Calculated properties

compound  system  method  remark  result
amorphous HfO2 with 6.7 OH per nm²  reaction O-[C4H12NSi]* + HfCp2Cl2 → O-Hf(C5H5)2Cl* + [C4H12NSi]Cl (HfCp2Cl2 = dichlorobis(cyclopentadienyl)hafnium) at a full inhibitor layer of bis(dimethylamino)dimethylsilane (bound by SiMe2(NMe2)2 + H* → SiC4H12N* + C2H7N; 1.7 per nm²), 1.19 nm² cell, gas at 10 Pa  transition-state theory on rev-vdW-DF2//r²SCAN+rVV10  not checked against measurements; from a constrained structure, not a true saddle; one patch of a glass that a learned potential made; the final products' energy is unknown; with estimated vibrations  common logarithm of the net per-site reaction rate in s⁻¹ at 150 °C, competition from other reactions ignored -38.1; common logarithm of the net per-site reaction rate in s⁻¹ at 250 °C, competition from other reactions ignored -30.9; common logarithm of the net per-site reaction rate in s⁻¹ at 350 °C, competition from other reactions ignored -26.0
amorphous Al2O3 with 7.2 OH per nm²  reaction [C6H5N]H* + AlMe3 → [C6H5N]AlMe2* + CH4 (AlMe3 = trimethylaluminium) at a full inhibitor layer of aniline (bound by aniline + OH* → C6H6N* + H2O; 4.5 per nm²), less one molecule per cell,, 1.11 nm² cell, gas at 10 Pa  transition-state theory on r²SCAN+rVV10  not checked against measurements; one patch of a glass that a learned potential made; the slab has a lower form; with estimated vibrations  common logarithm of the net per-site reaction rate in s⁻¹ at 150 °C, competition from other reactions ignored -2.1; common logarithm of the net per-site reaction rate in s⁻¹ at 250 °C, competition from other reactions ignored -2.1; common logarithm of the net per-site reaction rate in s⁻¹ at 350 °C, competition from other reactions ignored -2.1
bare Ru(0001)  reaction Hf(OtBu)4 → Hf(OtBu)3* + OtBu* (Hf(OtBu)4 = tetrakis(tert-butoxo)hafnium) at a full inhibitor layer of 3-hexyne (bound by hexyne → C6H9* + ½ H2; 3.2 per nm²), 1.57 nm² cell, gas at 10 Pa  transition-state theory on optB88-vdW//r²SCAN+rVV10  not checked against measurements; from a constrained structure, not a true saddle; the final products' energy is unknown; the inhibitors move aside, over an unknown barrier; with estimated vibrations  common logarithm of the net per-site reaction rate in s⁻¹ at 150 °C, competition from other reactions ignored -54.7; common logarithm of the net per-site reaction rate in s⁻¹ at 250 °C, competition from other reactions ignored -45.3; common logarithm of the net per-site reaction rate in s⁻¹ at 350 °C, competition from other reactions ignored -38.8
methylated amorphous SiO2 with 2.8 × 10¹⁴ Si-CH3/cm² and 1.4 × 10¹⁴ OH/cm² (SiOCH model)  reaction O-H* + MoO2Cl2 → O-MoO2Cl* + HCl at a full inhibitor layer of acetic acid (bound by AcOH + OH* → C2H3O2* + H2O; 0.7 per nm²), lateral cell area 1.45 nm², under 10 Pa of gas  transition-state theory on rev-vdW-DF2//r²SCAN+rVV10  not checked against measurements; one patch of a glass that a learned potential made; the slab may have a lower form; with estimated vibrations  common logarithm of the net per-site reaction rate in s⁻¹ at 250 °C, competition from other reactions ignored -6.8; common logarithm of the net per-site reaction rate in s⁻¹ at 400 °C, competition from other reactions ignored -5.3; common logarithm of the net per-site reaction rate in s⁻¹ at 550 °C, competition from other reactions ignored -4.3
clean tungsten (110) surface  reaction HfCl4 → HfCl3* + Cl* at a full inhibitor layer of acetic acid (bound by AcOH → C2H3O2* + ½ H2; 7.4 per nm²), lateral cell area 1.48 nm², under 10 Pa of gas  transition-state theory on optB88-vdW//r²SCAN+rVV10  not checked against measurements; from a constrained structure, not a true saddle; the inhibitors move aside, over an unknown barrier; the product can fall back, so it assumes a further step that takes 1 s; the top may be a constrained point on the way into the layer; with estimated vibrations  common logarithm of the net per-site reaction rate in s⁻¹ at 150 °C, competition from other reactions ignored -19.1; common logarithm of the net per-site reaction rate in s⁻¹ at 250 °C, competition from other reactions ignored -18.1; common logarithm of the net per-site reaction rate in s⁻¹ at 350 °C, competition from other reactions ignored -17.4
bare TiN(100)  reaction MoOF4 → MoF4* + O*, 1.16 nm² cell, gas at 10 Pa  transition-state theory on rev-vdW-DF2//r²SCAN+rVV10  this method missed its lab check on sticking probabilities; the product can fall back, so it assumes a further step that takes 1 s; with estimated vibrations  common logarithm of the net per-site reaction rate in s⁻¹ at 150 °C, competition from other reactions ignored -12.0; common logarithm of the net per-site reaction rate in s⁻¹ at 250 °C, competition from other reactions ignored -9.6; common logarithm of the net per-site reaction rate in s⁻¹ at 350 °C, competition from other reactions ignored -8.1; common logarithm of the net per-site reaction rate in s⁻¹ at 450 °C, competition from other reactions ignored -7.1
clean copper (111) surface  reaction [C2H5O]* + HfCp(NMe2)3 → NMe2* + [C2H5O]Hf(C5H5)(NMe2)2 (HfCp(NMe2)3 = (cyclopentadienyl)tris(dimethylamido)hafnium) at a full inhibitor layer of ethanol (bound by EtOH → C2H5O* + ½ H2; 4.7 per nm²), lateral cell area 1.48 nm², under 10 Pa of gas  transition-state theory on r²SCAN+rVV10  not checked against measurements; an unconfirmed saddle; the separated products may be too high; with estimated vibrations  common logarithm of the net per-site reaction rate in s⁻¹ at 150 °C, competition from other reactions ignored -11.1; common logarithm of the net per-site reaction rate in s⁻¹ at 250 °C, competition from other reactions ignored -9.5; common logarithm of the net per-site reaction rate in s⁻¹ at 350 °C, competition from other reactions ignored -8.3
NH2/NH-terminated amorphous Si3N4 (4.3 NH2/nm², 4.3 NH/nm²)  reaction N-H* + RuCpEt(CO)2 → N-RuEt(CO)2* + CpH (RuCpEt(CO)2 = dicarbonyl(cyclopentadienyl)(ethyl)ruthenium) at a full inhibitor layer of acetic acid (bound by AcOH + NH2* → C2H3O2* + NH3; 4.3 per nm²), lateral cell area 1.16 nm², under 10 Pa of gas  transition-state theory on r²SCAN+rVV10  not checked against measurements; its edge-sharing tetrahedra may be unusually reactive; one patch of a glass that a learned potential made; the slab has a lower form; with estimated vibrations  common logarithm of the net per-site reaction rate in s⁻¹ at 150 °C, competition from other reactions ignored -24.6; common logarithm of the net per-site reaction rate in s⁻¹ at 250 °C, competition from other reactions ignored -20.2; common logarithm of the net per-site reaction rate in s⁻¹ at 350 °C, competition from other reactions ignored -17.2
clean molybdenum (110) surface  reaction [C4H9O3P]H* + MoOCl4 → [C4H9O3P]MoOCl3* + HCl at a full inhibitor layer of butylphosphonic acid (bound by BuPO3H2 → PC4H10O3* + ½ H2; 5.9 per nm²), lateral cell area 1.54 nm², under 10 Pa of gas  transition-state theory on optB88-vdW//r²SCAN+rVV10  not checked against measurements; each molecule is taken to wait as the bound ion; from a constrained structure, not a true saddle; its electronic state is in doubt; the adsorbed precursor is ionized, so this holds only at about one per cell; the final products' energy is unknown; with estimated vibrations  common logarithm of the net per-site reaction rate in s⁻¹ at 250 °C, competition from other reactions ignored -36.7; common logarithm of the net per-site reaction rate in s⁻¹ at 400 °C, competition from other reactions ignored -26.0; common logarithm of the net per-site reaction rate in s⁻¹ at 550 °C, competition from other reactions ignored -21.0
Si(100)-(2×1):H with one H per dimer atom  reaction Si-H* + HfCp2Cl2 → Si-Hf(C5H5)Cl2* + CpH (HfCp2Cl2 = dichlorobis(cyclopentadienyl)hafnium), lateral cell area 1.18 nm², under 10 Pa of gas  transition-state theory on ωB97M-V//r²SCAN+rVV10  r2SCAN+rVV10 missed its lab check on sticking probabilities; with estimated vibrations  common logarithm of the net per-site reaction rate in s⁻¹ at 150 °C, competition from other reactions ignored -22.4; common logarithm of the net per-site reaction rate in s⁻¹ at 250 °C, competition from other reactions ignored -18.4; common logarithm of the net per-site reaction rate in s⁻¹ at 350 °C, competition from other reactions ignored -15.7; common logarithm of the net per-site reaction rate in s⁻¹ at 450 °C, competition from other reactions ignored -13.7